| Formula | Space group | Functional | Remark | ΔE$_{f}$ [eV atom⁻¹] |
|---|---|---|---|---|
| MoTiBa$_{3}$O$_{8}$ | R3m, #160 | PBEsol | - | -2.8 |
| ordered In$_{0.5}$GaAl$_{0.5}$O$_{3}$ | Cm, #8 | PBE+D3(BJ) | doubtful: it includes the strain energy of another functional's geometry | -2.0 |
| RhAg3 | Cmmm | LDA | doubtful: it includes the strain energy of another functional's geometry | 0.2 |
| La2Sn | P63/mmc | PET-MAD-S 1.6 (machine-learned potential) | - | -0.7 |
| TiSiC$_{2}$ | P3m1, #156 | PET-OMAD-S+D3(BJ) (machine-learned potential) | - | -0.1 |
| CdAsP | I2$_{1}$2$_{1}$2$_{1}$, #24 | PBEsol | - | -0.1 |
| ordered TiSi$_{0.5}$Ge$_{0.5}$ | C2/m, #12 | PW91 | doubtful: it includes the strain energy of another functional's geometry | -0.5 |
| Al$_{2}$InP$_{2}$As | P3m1, #156 | PBEsol | - | -0.4 |